DFT results

ZrS2I2 (P-1) / r2SCAN+D3(BJ) / unit-cell parameter a: 7.167 Å / cell parameter along the b axis: 7.185 Å / unit-cell parameter c: 7.881 Å
triclinic GaAlAs2 (P1, triclinic), neutral aluminum monovacancy (site 2 of 3), 24-atom simulation cell / DFT (PBEsol) / average outward relaxation of the first-neighbor shell around the defect: -0.155 Å / largest atomic shift in the host crystal: 0.202 Å
orthorhombic Mn4CoNi3 (Fmm2, orthorhombic) / HSE06 hybrid DFT (remark: not the ground state; doubtful) / electronic density of states near the Fermi level (within about 0.4 eV): 0.693 states/eV per atom
tetragonal LuFe4Ge2 (100) surface (P42/mnm, tetragonal), 7.0-Å-thick slab / HSE06 hybrid DFT / electronic density of states near the Fermi level (within about 0.2 eV): 0.393 states/eV per atom / spin polarisation of the electronic states near the Fermi level: 13.26 % / maximum site-projected spin moment: 3.034 μ_B
monoclinic PdCo2Ta4Se12 (C2/m, monoclinic), freestanding sheet, 2L / MS-B86bl / workfunction: 5.1 eV
trigonal Ga8TeSe5S2 (P3m1, trigonal), neutral sulfur monovacancy (site 2 of 2), 48-atom supercell, elemental reference states / rVV10 / E_form: 3.1 eV
SrAg2Zn (R3m), (11-20) surface, 6.8 Å film / rev-vdW-DF2 (remark: doubtful: the cells may differ in a second way, such as a distortion that only some of them made, so their differences needn't come from the stated change) / workfunction: 3.2 eV
trigonal Cs2PdTeO6 (P-3m1, trigonal) / DFT (PBEsol) / formation energy: -1.2 eV/atom
monoclinic LaPtGe3 (P2/m, monoclinic) / r2SCAN meta-GGA / unit-cell parameter a: 4.358 Å / cell parameter along the b axis: 4.302 Å / unit-cell parameter c: 11.43 Å / density: 8.710 g cm⁻³ / mean nearest-neighbor separation: 2.607 Å / β angle of the conventional unit cell: 100.7 degrees
tetragonal Ba3O2 (110) surface (I41md, tetragonal), 5.5-Å-thick slab / TM / electronic density of states near the Fermi level (within about 0.2 eV): 0.592 states/eV per atom
orthorhombic Mg3Zn4O7 (Imm2, orthorhombic), oxygen-site nitrogen (site 4 of 4), substitution level 1/14 / r2SCAN meta-GGA / total spin magnetic moment of the cell: 1 μ_B / maximum site-projected spin moment: 0.645 μ_B
orthorhombic Zr3NiO (Cmcm, orthorhombic) / r2SCAN meta-GGA / unit-cell parameter a: 3.335 Å / cell parameter along the b axis: 10.95 Å / unit-cell parameter c: 8.789 Å / density: 7.212 g cm⁻³ / mean nearest-neighbor separation: 2.366 Å / mean Ni–neighbor distance (6 nearest neighbors): 2.653 Å
orthorhombic Cd4ZnSe2Te3 (010) surface (Imm2, orthorhombic), 4.4-Å-thick slab / BEEF-vdW / ionisation energy: 5.6 eV
bcc tantalum, barium at a substitutional site, substitution level 1/32 / DFT (PBEsol) / unit-cell parameter a: 3.300 Å / average nearest-neighbor distance at the 8-coordinate dopant site: 2.946 Å / change in cell volume per atom: 1.710 %
thortveitite-type scandium pyrogermanate, germanium-site selenium, substitution level 1/8 / HSE06 hybrid DFT (remark: doubtful: a label or description may not fit the structure that was computed) / average nearest-neighbor distance at the 4-coordinate dopant site: 1.894 Å
tetragonal TaCo4Al5 (110) surface (P4/mmm, tetragonal), 4.0-Å-thick slab / HSE06 hybrid DFT (remark: doubtful: it includes the strain energy of another functional's geometry) / E_surf: 2.4 J/m²
cubic HfCo5 (F-43m, cubic), cobalt-site rhodium (16-fold site), substitution level 1/20 / DFT-LDA (remark: doubtful: it includes the strain energy of another functional's geometry) / substitution energy: -0.7 eV
monoclinic PtAg3 (010) surface (C2/m, monoclinic), 4.2-Å-thick slab / PET-MAD-S 1.6 (machine-learned potential) / E_surf: 1.4 J/m²
Hf3TiSe8, neutral selenium monovacancy (site 2 of 4) in a sheet, 36-atom simulation cell / DFT (PBEsol) / calculated max. energy gap near EF: 0.562 eV / calculated energy separation between the highest filled and lowest empty states: 0.000 eV
trigonal Ta2WMoC4 (P3m1, trigonal) / HSEsol / electronic density of states near the Fermi level (within about 0.4 eV): 0.353 states/eV per atom
V3C (Cmcm), (010) surface, 12.6 Å film / r2SCAN meta-GGA / E_surf: 3.0 J/m²
CrB-type strontium monogermanide (001) surface, 18.6-Å-thick slab / DFT-LDA / electronic density of states near the Fermi level (within about 0.2 eV): 0.268 states/eV per atom
tetragonal HfNiSi2 (P4/nmm, tetragonal) / DFT-LDA / electronic density of states near the Fermi level (within about 0.2 eV): 0.584 states/eV per atom
triclinic Sn2GeSi2 (P-1, triclinic), tin-site bismuth (next to 1 Ge, 2 Si and 1 Sn), substitution level 1/12 / DFT (PBEsol) / substitution energy: 0.8 eV